Crystal	Case	Theory	WBI of the Si–Si bond to the leaving group	IAO partial charge of the central Si [e]	Intrinsic atomic orbital (IAO) charge of the departing silicon [e]	Wiberg index for the partially formed Si-O bond
first transition state in the aqueous oxidation of the Si-Si bond of SiH(OH)-Si on an edge of a ten-atom cage cut from silicon and capped with H, as on a (100) face (a cluster model of silicon) by H2O2	3 further explicit waters, etchant at 1 mol/L, multistep oxidation; at this point: Si-O forms and H transfer	ωB97M-V/SMD//B3LYP-D4	0.92	0.78	0.00	0.33